Calculated properties

With HSE, we obtain for a C atom (bonded to 4 Si at 1.85 to 1.92 Å; 3.2 Å from the defect's centre; 1.4 Å into the 4H-SiC from the interface at the Si face (0001) of 4H-SiC) at Si on C's site (charge +1; spin moment 1 μB; 1.2 Å into the 4H-SiC from the interface at the Si face (0001) of 4H-SiC) in a stack of SiO2 on the polar faces of 4H-SiC (remark: one small model of the interface) an IAO atomic charge of carbon in the electronic ground state of -1.06 e.